Simulation summary

According to rev-vdW-DF2, CH3CH(CH3)CH3/Al3Sc(111) with mixed Al/Sc termination has a C–C bond distance in the adsorbate of 1.53 Å.
At the DFT-PBEsol level, NaCl-type AlN with 12.5% Zn and 4.17% Mo substitution on the cation sublattice (fully relaxed, single Al40Zn6Mo2N48 SQS) (remark: the same calculation in r2SCAN+rVV10 missed its lab check) shows an energy referenced to the wurtzite polymorph of 223.4 meV per formula unit.
At the DFT-r2SCAN level, Mg_In-H complex near the a-HfO2/a-In3GaZn2O8 interface (3.2 Å into the a-In3GaZn2O8 from interface 1) (remark: one site in one model; this method missed its lab check) shows an equilibrium O-H bond length, charge state 0 of 0.986 Å, a harmonic O-H stretch frequency at charge 0 of 3342 cm-1, an anharmonic O–H stretching frequency, charge state 0 of 3051 cm-1, a harmonic ν̃(O–D) for defect charge 0 of 2433 cm-1 and a ν_anh(O-D), charge 0 of 2281 cm-1.
According to harmonic transition-state theory on optB88-vdW//rev-vdW-DF2, the reaction cyclo[C(CH2CH3)CH2CH2CHCH]* → EtCpH* + H* on Co(0001) (EtCpH: 1-ethylcyclopentadiene) (remark: the same calculation in rev-vdW-DF2 missed its lab check on barriers) has a log10(k1/s⁻¹), forward step, T = 200 °C of 10.2, a log10(k1/s⁻¹), forward step, T = 300 °C of 10.7, a log10(k1/s⁻¹), forward step, T = 400 °C of 11.1 and a log10 of the reverse reaction rate per site in s⁻¹ at unit coverages and 300 °C of 7.4.
According to ωB97X-D3(BJ), gaseous BeF (name: beryllium monofluoride) has a Be–F distance of 1.378 Å.
At the RPBE//rev-vdW-DF2 level, Ta(CH3OH)(CH3O)(NH) adsorbed on N-terminated ε-TaN(10-11) (remark: the same calculation in rev-vdW-DF2 missed its lab check) shows a formation energy w.r.t. Ta(s) + CH4(g) + H2O(g) + NH3(g) + H2(g) of 0.25 eV.
According to RPBE//rev-vdW-DF2, the reaction SiH4* → SiH3* + H* on Rh(111) precovered with 9.9 Si per nm² (1.01 nm² cell) (remark: not checked against measurements) has a reaction energy at infinite separation of the adsorbed species of -0.94 eV.
According to RPBE//rev-vdW-DF2, CH2CHCHCH2 adlayer on the Mo(110) surface (lateral cell area: 1.12 nm²) has an E_ads per adsorbate at 0.9 nm⁻² (average, negative = bound) of -1.49 eV, an E_ads per adsorbate at 1.8 nm⁻² (average, negative = bound) of -1.45 eV, an E_ads per adsorbate at 2.7 nm⁻² (average, negative = bound) of -1.32 eV and an E_ads per adsorbate at 3.6 nm⁻² (average, negative = bound) of -0.99 eV.
At the r2SCAN+rVV10 level, lanthanum-doped AlN, hexagonal BN-like polymorph with planarity enforced, 16.7% cation-site doping (lattice-matched in plane to wurtzite (0001), biaxially strained by -2%, one SQS supercell (Al40La8N48)) shows a crystal volume per cation-sublattice site of 24.30 Å^3, a ratio of the c to the a lattice parameter of 1.744 and a mean of the two in-plane normal stresses (positive in tension) of -10.6 GPa.
At the r2SCAN+rVV10//rev-vdW-DF2 level, the reaction Ir(CH2CCH2)* → Ir* + CH2CCH2* on Ir(111) (remark: the same calculation in rev-vdW-DF2 missed its lab check) shows an activation barrier relative to the adsorbed reactant of 0.61 eV.
According to DFT-r2SCAN, P-doped Si3Ge (P-4m2) with 4.17% of the Si sites substituted (1.5×10²¹ cm⁻³) (ordered alloy, periodic array of neutral dopants, site beside 4 Si, at the undoped r2SCAN lattice, site symmetry -42m, no spin-orbit coupling) (remark: not checked against measurements; another form is close in energy, and other methods may prefer it) has a Fermi velocity relative to that of the undoped band, corrected for supercell zone folding of 0.97, a Bloch character of the unfolded band at the Fermi energy of 96 %, a P contribution to the band at the Fermi level of 5.1 % and a percentage contribution of the replaced atom to the undoped band at the Fermi level of 2.1 %.
At the rev-vdW-DF2//r2SCAN+rVV10 level, the removal of one surface atom as GeH(g) on H-terminated Si0.5Ge0.5(100)-(2×1) (one H per dimer atom) after adsorption of 13.1 O atoms/nm² (A = 1.23 nm² per surface cell) (remark: not checked against measurements; a rebuilt layer, which a real surface needn't reach; an upper bound; one random arrangement of the alloy) shows an energy required for removal at the least strongly held site found, any ligands being taken from the surface of 3.25 eV.
According to HSE06 on r2SCAN geometries, an In atom (neighbours O at 1.97, 2.03, 2.08 and 2.22 Å; nearest metal Zn at 2.90 Å; 2.39 Å from the defect) at an O vacancy holding two H (charge +1; as two H on metals; the missing O was bonded to 2 In and 1 Ga; nearest metals Ga at 1.7 Å, In at 2.0 Å, In at 2.4 Å, Ga at 3.3 Å and Zn at 3.9 Å) in low-density a-InGaZnO4 (ρ = 4.75 g/cm³) (remark: a learned potential made the glass; the structure isn't a minimum in HSE06; this method's Ga and In couplings were 30 to 70% too small in two measured radicals; the isotropic part lacks core polarization; this form is never the stable one in HSE06) has an isotropic hyperfine interaction with the indium-115 nucleus of -40.8 MHz, an A_min(¹¹⁵In) (hyperfine principal value of smallest magnitude) of -39.3 MHz, a ¹¹⁵In hyperfine interaction along the principal axis of second-strongest coupling of -40.1 MHz and a ¹¹⁵In hyperfine interaction along the principal axis of strongest coupling of -43.1 MHz.
According to PBE0-D3(BJ), the gas-phase reaction W(NtBu)2H(NMe2) → W(NtBu)2 + HNMe2 has a modulus of the imaginary harmonic frequency of the transition structure of 1087 cm-1, a breaking W-H bond length in the transition state of 1.872 Å, a breaking W-N bond length in the transition state of 2.060 Å and a TS N-H bond distance (bond being made) of 1.275 Å.
According to transition-state theory on r2SCAN+rVV10, the etch step (*Si)2(*SiH)SiH + NH3(g) → (*Si)2SiH(NH2) + *SiH2 (NH3 breaking the Si-Si dimer bond) on Si(100)-(2×1):H with one H on each dimer atom (A = 1.18 nm² per surface cell) (remark: this method missed its lab check on barriers) has a log10 of the rate per empty site in s⁻¹ for gas-phase reactant at 1 Torr crossing the barrier at 25 °C of -11.4, a log10 of the rate per empty site in s⁻¹ for gas-phase reactant at 1 Torr crossing the barrier at 250 °C of -5.2, a log10 of the rate per empty site in s⁻¹ for gas-phase reactant at 1 Torr crossing the barrier at 600 °C of -1.8, a log10 of the rate constant (s⁻¹) from the adsorbed state at 25 °C of -5.0 and a log10 of the rate constant (s⁻¹) from the adsorbed state at 250 °C of 2.2.
At the DFT-PBEsol level, the Ruddlesden–Popper (RP) compound Ba2ZrO4 (P42/ncm, zero stress, ideal RP cell axes, a ≤ b) (remark: the same calculation in r2SCAN+rVV10 missed its lab check; functionals give different space groups) shows a soft-mode frequency along the a axis of 95 cm-1, a soft-mode frequency ωs in the b direction of 95 cm-1, a soft-mode frequency ωs in the c direction of 153 cm-1, a soft-mode fraction of the ionic dielectric tensor component ε_ion,aa of 0.56, a relative weight of the soft mode in the phonon part of the permittivity (E ∥ b) of 0.56 and a soft-mode fraction of the ionic dielectric constant along c of 0.48.
At the DFT-PBEsol level, Zr-doped rutile TiO2 (1 Zr replacing Ti in 8 formula units) ((110) film coherently strained to MoO2, space group Cm, ideal rutile axes with a ≤ b, single domain, constant strain, T = 0 K) (remark: the same calculation in r2SCAN+rVV10 missed its lab check; for one orientation of the dopants; the cell is polar, so this may be a frozen ferroelectric's response; undoped rutile TiO2 comes out much too soft) shows an average static dielectric constant of 68.6, a static dielectric constant εs normal to the film plane of 92.5, a static dielectric constant ε0 in the a direction of 62.5, an εb(0) of 62.5 and a total (ionic + electronic) dielectric constant in the c direction of 80.8.
At the DD-RSH-CAM + a hydrogenic model with r2SCAN's band mass level, Sb on Ge's site in diamond-cubic Ge (Fd-3m) (remark: an unsure finite-size correction; spin-orbit coupling matters here, and is left out; too shallow, from the light mass at Γ; this method missed its lab check) shows a (+/0) donor level above the valence band of 0.71 eV and a (+/0) donor level below the conduction band of 0.00 eV. In the lab, Ge (diamond, Fd-3m) shows a defect level below the conduction band of 0.0096 eV (for Sb, donor).
According to r2SCAN with spin–orbit coupling + Boltzmann transport with a constant mean free path, YAu3 (Pmmn) (r²SCAN geometry, a < c < b setting) (remark: not checked against measurements) has an orbital magnetoresistance with the field perpendicular to the current (three-axis average, field × mean free path = 100 T nm) of 2.6 %, an orbital magnetoresistance with the field perpendicular to the current (three-axis average, field × mean free path = 1000 T nm) of 65 %, an orbital contribution to the longitudinal magnetoresistance at Bλ = 100 T nm, averaged over x, y and z of 0.87 % and an orbital contribution to the longitudinal magnetoresistance at Bλ = 1000 T nm, averaged over x, y and z of 13 %.
According to r2SCAN+rVV10, HfO2 (Pca2₁) doped with Si at 6.25% of the cation sublattice (ε = 0% (biaxial), (111) film, Hf30Si2O64 SQS supercell, uniform P reversal along the tetragonal-mediated path) (remark: not checked against measurements; the tetragonal structure is distorted) has an activation barrier for ferroelectric switching of 28.4 meV per formula unit, a reaction energy of polarization switching, E_final − E_initial, without dopant rearrangement of 15.6 meV per formula unit, a ½ΔP on switching, c-axis component of 41.4 μC/cm² and an out-of-plane spontaneous polarization of 24.3 μC/cm².
At the optB88-vdW//rev-vdW-DF2 level, CH3NC(CH3)NCH2/NiSi(111) with mixed Ni/Si termination (remark: the same calculation in rev-vdW-DF2 missed its lab check on binding energies) shows an adsorption free energy in the harmonic approximation at 200 °C and 10 Pa of -1.69 eV, an adsorption free energy in the harmonic approximation at 300 °C and 10 Pa of -1.37 eV and an adsorption free energy in the harmonic approximation at 400 °C and 10 Pa of -1.05 eV.
According to rev-vdW-DF2, CH3C(C)CHC(C)CH3 on O-precovered Ru(0001) (3.9 O/nm²) (lateral cell area: 1.02 nm²) has a shortest C–Ru bond length between adsorbate and surface of 1.98 Å and a maximum C-C bond length within the adsorbate of 1.51 Å.
At the PBEsol on r2SCAN geometries level, silver interstitial in amorphous NbN (initial guess: largest voids, structure relaxed, mean across sites) (remark: not checked against measurements; a learned potential made the glass; the glass settled further at some sites) shows a solution energy relative to bulk Ag of 1.20 eV.
According to optB88-vdW//rev-vdW-DF2, the reaction Mo(Cp)* → Mo(cyclo[CCHCHCHCH])* + H* on Si-terminated tetragonal MoSi2(112) (remark: this method puts whole depositions too far uphill) has a reaction energy at infinite separation of the adsorbed species of 0.12 eV.
At the r2SCAN + Boltzmann transport level, Al-terminated Os2Al3-type Os2Al3(001) with a flat, clean surface (termination with the outermost layer 1.26 Å above the (Os) layer beneath it, primitive surface unit cell) (remark: this method missed its lab check on pure metals) shows a degree of diffuse electron scattering, 1 - p (0 when purely specular) of 0.006, a slope of film resistivity versus inverse thickness per surface, thick-film limit of 0.07 μΩ cm nm, a pre-relaxation diffuseness 1 - p of electron scattering (0 if perfectly specular) of 0.002 and a thickness-normalized surface resistivity contribution, Δρ·t per surface, thick film, hypothetical perfectly diffuse surface of 11.16 μΩ cm nm.
At the transition-state theory on r2SCAN+rVV10 level, the reaction O-H* + MoCl5 → O-MoCl4* + HCl at a full inhibitor layer of (dimethylamino)trimethylsilane (bound by SiMe3(NMe2) + H* → SiC3H9* + C2H7N; 2.7 per nm²), less one molecule per cell, on amorphous WO3 with 4.1 OH per nm² (a model of tungsten's native oxide) (1.46 nm² cell, gas at 10 Pa) (remark: not checked against measurements; a product has no bond to the surface, and might desorb; a surface atom is drawn up, over an unknown barrier; from a constrained structure, not a true saddle; may be too low, as electrons probably enter the slab's coarsely sampled conduction band; one patch of a glass that a learned potential made; with estimated vibrations) shows a log10 kr (reverse reaction, kr in s⁻¹) at 400 °C of 4.9.
According to CCSD(T)//ωB97X-D3(BJ), the gas-phase dissociative ionization e⁻ + La(vinyl)Cl2 → LaCl2 + C2H3⁺ + 2 e⁻ (remark: not checked against measurements) has a 0 K thermochemical threshold energy of 12.07 eV.
At the DFT-r2SCAN level, a Zn atom (neighbours O at 1.97, 2.04, 2.08 and 2.16 Å; nearest metal Ga at 3.15 Å; 3.43 Å from the defect) at interstitial H (charge +1; as a hydroxyl; nearest metals Ga at 2.4 Å, In at 2.7 Å, In at 2.7 Å, Ga at 3.0 Å and Zn at 3.3 Å) in amorphous In-Ga-Zn-O (In:Ga:Zn = 1:3:2) (remark: such values missed their lab check; a learned potential made the glass) shows a ⁶⁷Zn NQCC (C_Q) of 34.3 MHz and a η (EFG) of 0.40.
According to PBE0-D3(BJ), the gas-phase reaction Cu(EtCp)2 → Cu(EtCp) + EtCp has a shortest Cu-C distance to the leaving ligand in the reactant of 2.029 Å, a longest Cu-C contact to the leaving ligand before dissociation, in the reactant of 3.051 Å, a total Wiberg-Mayer bond order to the leaving ligand of 0.77, a Bader fragment charge of the leaving ligand before dissociation of -0.28 e and an electronic dissociation energy to unrelaxed fragments of 256 kJ mol⁻¹.
According to DFT-r2SCAN, an O atom (bonded to 3 In; to 4 In without the defect; 2.94 Å from the defect) at an O vacancy holding two H (charge +2; as one H on metal and a hydroxyl; the missing O was bonded to 3 In; nearest metals In at 2.1 Å, In at 2.5 Å, Zn at 2.8 Å, In at 2.9 Å and Zn at 3.4 Å) in amorphous In-Ga-Zn-O (In:Ga:Zn = 4:2:3) (remark: such values missed their lab check; a learned potential made the glass; the sign means little, as η is near 1) has a ¹⁷O QCC (C_Q) of -2.57 MHz and a η (EFG) of 0.97.
According to DFT-r2SCAN, an ordered alloy with calcium at a site fraction x = 1/8 on the aluminum sublattice of AlN (P6_3mc) (wurtzite structure, neutral Al7CaN8 cell of symmetry Cm, in shear on (10-10) along [-12-10], other stresses relaxed) (remark: the cell distorts with no load, and only one orientation of that was followed) has a strain energy at 1.4% shear strain of 0.6 meV atom⁻¹, a strain energy at 3.5% shear strain of 4.0 meV atom⁻¹, a strain energy at 7% shear strain of 15.8 meV atom⁻¹, a strain energy at 10.5% shear strain of 34.1 meV atom⁻¹, a strain energy at 14% shear strain of 57.7 meV atom⁻¹ and a strain energy at 17.5% shear strain of 84.9 meV atom⁻¹.
According to HSE06 ΔSCF on r2SCAN geometries, the gallium-carbon pair (GaIn–CO) in bixbyite In2O3 (Ia-3) (charge +2, on the In site with 6 O at 2.13 to 2.23 Å, atom: O with 1 C at 1.28 Å and 2 In at 2.26 to 2.40 Å, 1.3 Å from the defect) (remark: such values missed their lab check; less sure, as charge may have moved towards the hole) has a change in oxygen 1s binding energy from its perfect-crystal value of 3.11 eV.